Computed values

| Crystal | Symmetry | System | Theory | Remark | Result | expt. |
|---|---|---|---|---|---|---|
| ordered Mg0.5Zn0.5O | P-4m2, #115 | neutral vacant oxygen site, 32-atom cell, from the pure elements | rev-vdW-DF2 | doubtful: it includes the strain energy of another functional's geometry | defect formation enthalpy ΔH_f 4.97 eV | - |
| AlB3As4 | P-43m, #215 | - | PET-OMat-S (machine-learned potential) | - | transverse acoustic velocity v_T in polycrystalline form 4.056 km/s; elastic-constant Debye temperature T_D 525.5 K | - |
| ordered Sn0.5Si0.5O2 | Cmmm, #65 | - | PBE0@PBE | - | computed electronic band gap 4.76 eV | - |
| lead tin sulfide PbSnS2 | Amm2, #38 | two-dimensional crystal, 3 layers | rVV10 | doubtful | ionization potential 3.25 eV | - |
| TiTaCN | R3m | (11-20) surface, 9.2 Å film | r²SCAN | - | density of states within about 0.2 eV of the Fermi energy 0.321 states/eV per atom | - |
| ordered AlAs0.75Sb0.25 | R3m, #160 | substitutional carbon on the arsenic site (site 2 of 3), 1 in 12 | GGA-PBE | - | length of lattice vector a 4.058 Å; lattice constant c 40.47 Å; average distance from the dopant site to its 4 nearest neighbors 2.053 Å; change in average atomic volume -4.418 % | - |
| TiPd2Zn | P4/mmm | (110) surface, 6.8 Å film | GGA-PBE | - | density of states within about 0.2 eV of the Fermi energy 0.876 states/eV per atom | - |
| Ir-Pt compound Ir3Pt | Pmmn, #59 | - | GGA-PBEsol | - | density of states within about 0.4 eV of the Fermi energy 1.073 states/eV per atom | - |
| GeSi2N4 | Cc, #9 | neutral vacant germanium site, 28-atom cell, from the pure elements | LAK | doubtful: it includes the strain energy of another functional's geometry | defect formation enthalpy ΔH_f 7.97 eV | - |
| SnGeSeTe | Pm | sheet, 1 layer | HSE06@PBE | - | computed minimum vertical band gap 1.155 eV | - |
| LaAgCu | P-6m2 | (11-20) surface, 11.5 Å film | GGA-PBE | - | average distance from each atom to its closest neighbor 2.808 Å; film thickness t from the outermost nuclear positions 9.345 Å; shortest interatomic distance 2.607 Å | - |
| Sn2Pb3SSe4 | Cm | - | r²SCAN | - | length of lattice vector a 13.57 Å; lattice constant b 6.078 Å; lattice constant c 9.602 Å; β angle of the conventional unit cell 134.0 ° | - |
| strontium ruthenium oxide SrRuO3 | Pnma, #62 | (0 0 1) surface plane, 8.4 Å film | GGA-PBE | - | average distance from each atom to its closest neighbor 2.060 Å; film thickness t from the outermost nuclear positions 7.666 Å; shortest interatomic distance 1.838 Å | - |
| ordered InP0.5As0.5 | P3m1, #156 | (11-20) surface plane, 8.4 Å film | MACE-MPA-0 (machine-learned potential) | - | specific surface energy 0.45 J/m² | - |
| Al2BAs3 | P3m1, #156 | (11-20) surface plane, 5.8 Å film | HSE | doubtful: the step to a band edge, which was taken from another method's bands, may not hold here | computed electronic band gap 0.75 eV | - |
| ordered InSb0.5As0.5 | P-4m2, #115 | (1 0 0) surface plane, 6.8 Å film | GGA-PBE | - | specific surface energy 0.41 J/m² | - |
| In6TeSe3S2 | - | substitutional bismuth on the sulfur site in a sheet, 1 in 6 | r2SCAN+D3(BJ) | doubtful | ionization potential 5.93 eV | - |
| lithium chloride LiCl | - | film, in (10-10) orientation,, about 14 Å thick, with I for the outermost Cl | revPBE+D3(BJ) | - | computed electronic band gap 3.70 eV | - |
| WSiC2 | R3m | neutral Si-on-C antisite (4-fold site), 28-atom cell | GGA-PBE | - | density of states within about 0.4 eV of the Fermi energy 0.435 states/eV per atom | - |
| chalcopyrite GaCuSe2 | - | neutral vacant selenium site, 32-atom cell | PBEsol+U | - | computed largest gap near E_F 0.616 eV; computed energy gap between occupied and unoccupied states 0.616 eV | GaCuSe2 (I-42d): band gap = 1.66 eV (bulk sample grown by CVD) |
| tantalum molybdenum sulfide TaMoS4 | P-6m2, #187 | - | optB88-vdW | - | density of states within about 0.4 eV of the Fermi energy 0.337 states/eV per atom | - |
| In2Ga2SSe3 | P3m1 | Hg substituting for Ga (next to 1 Ga and 3 Se), 1 in 8 | DFT-LDA | doubtful | total spin magnetic moment of the cell 0.000 Bohr magnetons; highest spin moment of any atom 0.000 Bohr magnetons | - |
| indium gallium aluminum antimonide InGaAlSb3 | P3m1, #156 | neutral indium-on-aluminum antisite defect, 24-atom cell | GGA-PBE | - | mean outward relaxation of the nearest neighbours around the defect 0.114 Å; maximum displacement of a host atom from its unrelaxed position 0.149 Å | - |
| BiPTa2O4S4 | Cm | sheet, 1 layer | HSE | - | computed minimum vertical band gap 3.425 eV | - |